Within DFT (PBEsol), Pt replacing Au (Pt_Au) (next to 3 Bi, 2 In and 3 Sn) in Au₅In₅Sn₂Bi₃ (space group R3m, #160) (with 20% platinum) is found to have a density of states within about 0.4 eV of the Fermi energy of 0.407 states/eV per atom.
Within SOGGA, Bi₂Al₄O₉ (space group Pbam, #55) (remark: doubtful: it includes the strain energy of another functional's geometry) is found to have an E_f of -2.46 eV atom⁻¹.
The (010) facet of Pb₅Sn₂Se₇ (space group C2/m, #12) (thickness t = 13.4 Å) was studied in MACE-MPA-0 (machine-learned potential), where its surface energy equals 0.17 J/m^2.
The neutral He interstitial (Heᵢ) in Mg₂Pt₅Sb (space group Pbam, #55) (32-atom host supercell) was studied in r2SCAN meta-GGA, where its density of states within about 0.4 eV of the Fermi energy equals 0.331 states/eV per atom.
Hg replacing Al (Hg_Al) (site 6 of 6) in aluminium oxide (space group Pm, #6) (1/12 substitution) was studied in r2SCAN+rVV10, where its total magnetic moment per cell equals 1 μB and its maximum site-projected spin moment equals 0.252 μB.
The (010) surface of Hg3SSe2 (space group Cc) (6.4 Å film) was studied in r2SCAN meta-GGA, where its EA equals 4.61 eV.
Se replacing Sb (Se_Sb) in InGaAsSb (space group P222₁, #17) (1/8 substitution) was studied in DFT (PBEsol), where its energy of substitution equals -0.44 eV.
Within HSE06 hybrid DFT, the (010) surface of La3Pd2Sn4 (space group C2/m) (4.7 Å film) is found to have a density of states within about 0.2 eV of the Fermi energy of 0.447 states/eV per atom.
Within DFT (PBEsol), Pt4NiCo5 (space group Cmmm) is found to have a magnetization M of 1.12 μB/atom.
Within r2SCAN meta-GGA, Mg₂NiS₃O (space group Amm2, #38) is found to have a computed Eg of 0.00 eV.
Within DFT-LDA, a neutral In monovacancy (V_In) in In₂Ga₂PAs₃ (space group P4̄m2, #115) (32 atoms per supercell, pure elements as reference) (remark: doubtful: it includes the strain energy of another functional's geometry) is found to have a formation energy of 3.65 eV.
Within r2SCAN+D3(BJ), a two-dimensional (2D) nanosheet of Sb₃AsS₆ (space group Pmc2₁, #26) (2-layer-thick film) (remark: doubtful) is found to have an IP of 5.69 eV.